Calculated properties

When the (10-10) surface plane of hexagonal Ru₃V in No. 194 (14.0 Å thick layer) is calculated with HISS (remark: doubtful: it includes the strain energy of another functional's geometry), the E_surf is 2.5 J/m^2. When the (010) surface of Pb2Sn2SeTe3 in C2/m (4.4 Å film) is calculated with DFT-PBEsol, the E_surf is 0.3 J/m^2. When hexagonal CuCo₄ in No. 187 is calculated with DFT-PBEsol, the bulk modulus B0 is 223 GPa. When Ni2AuIn2 in P4/mbm is calculated with hybrid DFT (HSE06), the electronic density of states near the Fermi level (within about 0.2 eV) is 0.370 states/eV per atom. We ran r2SCAN+rVV10+SOC on a sheet of WSTe in R3m (1 layer) (remark: doubtful) and found that its average electron effective mass is 0.85 m_0. We ran DFT (r2SCAN) on Co5Ge3 in P63/mcm and found that its electronic density of states near the Fermi level (within about 0.4 eV) is 0.652 states/eV per atom, its spin polarization ratio near the Fermi energy is -50.11 % and its largest on-site spin moment is 1.256 μB. We ran DFT-PBEsol on the (001) surface of Sc2S3 in Fddd (10.9 Å film) and found that its E_surf is 0.6 J/m^2. When PrRh3B2 in P6/mmm is calculated with PBEsol+DMFT, the largest lasting magnetic moment of any d shell in the paramagnetic regime is 0.053 μB, the largest instantaneous d-electron local moment is 1.244 μB and the quasiparticle mass enhancement is 1.053. We ran DFT-PBEsol on neutral antisite Zn on the Ir sublattice (Zn_{Ir}) in rhombohedral ZnNi₂IrSc₄ in No. 166 (32-atom supercell, elemental reference states) and found that its energy of formation is 1.6 eV. When Bi substituting for Sb (site 2 of 3) in ScSb3Se3Te3 in Cm (1 in 9) is calculated with DD-RSH-CAM, the theoretical largest gap near EF is 0.661 eV and the theoretical E_LUMO − E_HOMO is 0.661 eV. When the (110) surface plane of cubic InCu₂Mg in No. 225 (6.6 Å thick layer) is calculated with hybrid DFT (HSE06), the work function φ is 4.3 eV. When monoclinic HgMgO₂ in No. 15 is calculated with DFT-PBEsol (remark: without LO-TO splitting), the maximum zone-center phonon frequency (no LO-TO splitting) is 630 1/cm.